Calculated properties

BeSnB₂O₅ in No. 14 / DFT (r2SCAN) / density: 3.84 g/cm³ / cohesive energy: 6.12 eV/atom
Tl2Se3 in C2/c / DFT (r2SCAN) / density: 7.43 g/cm³ / energy above competing phases: 39 meV/atom / cohesive energy: 2.61 eV/atom
Pt4Ga3Al in R3 / DFT (r2SCAN) / density: 14.28 g/cm³ / energy above competing phases: 26 meV/atom / cohesive energy: 5.14 eV/atom / states at Fermi level: 0.20 per eV per atom
PdPo in No. 194 / DFT (r2SCAN) / density: 11.15 g/cm³ / energy above competing phases: -26 meV/atom / cohesive energy: 3.41 eV/atom / states at Fermi level: 0.48 per eV per atom
beta-zirconium monosilicide / DFT (r2SCAN) / density: 5.62 g/cm³ / cohesive energy: 6.16 eV/atom / states at Fermi level: 0.244 per eV per atom [lab value: ZrSi (phase not stated): density 5.56 g/cm³ (X-ray)]
Sc3CdO in Pm-3m / DFT (r2SCAN) / density: 5.04 g/cm³ / energy above competing phases: -67 meV/atom / cohesive energy: 4.72 eV/atom / states at Fermi level: 0.45 per eV per atom
ThMgAsN in No. 129 / DFT (r2SCAN) / density: 7.11 g/cm³ / energy above competing phases: -68 meV/atom / cohesive energy: 5.32 eV/atom
ordered Hg₀.₅Zn₀.₅As₂ in No. 22 / r²SCAN+rVV10 / density: 6.76 g/cm³ / energy above competing phases: 60 meV/atom / cohesive energy: 2.49 eV/atom
silver iodide (AgI) in No. 187 / r²SCAN+rVV10 / density: 6.75 g/cm³ / energy above competing phases: 135 meV/atom / cohesive energy: 2.44 eV/atom [lab value: AgI (phase not stated): cohesive energy 108 kcal/mol, or 2.34 eV per atom; AgI (β, wurtzite, P63mc): density 5.67 g/cm³]
chromium(II) bromide (CrBr₂) in No. 12 / r²SCAN+rVV10 / density: 4.44 g/cm³ / energy above competing phases: -30 meV/atom / cohesive energy: 3.22 eV/atom [lab value: density 4.36 g/cm³ (monoclinic), cohesive energy 3.18 eV per atom (heats of formation)]
calcium nickel nitride (CaNiN) in No. 123 / DFT-PBEsol / density: 4.30 g/cm³ / states at Fermi level: 0.47 per eV per atom
NaMgAs (sodium magnesium arsenide) in No. 129 / r²SCAN+rVV10 / density: 2.99 g/cm³ / energy above competing phases: -96 meV/atom / cohesive energy: 2.79 eV/atom
Nd2Ti4O11 in C2/c / DFT (r2SCAN) / density: 5.22 g/cm³ / energy above competing phases: -7 meV/atom
Na₅LaW₄O₁₆ (sodium lanthanum tungsten oxide) in No. 88, spin-restricted / DFT (r2SCAN) / density: 5.34 g/cm³ / cohesive energy: 5.85 eV/atom
K2PbS2 in P-3m1 / r²SCAN+rVV10 / density: 3.97 g/cm³ / cohesive energy: 3.16 eV/atom
yttrium nickelate (YNiO₃) in No. 12 / r²SCAN+U / density: 6.14 g/cm³ / states at Fermi level: 0.019 per eV per atom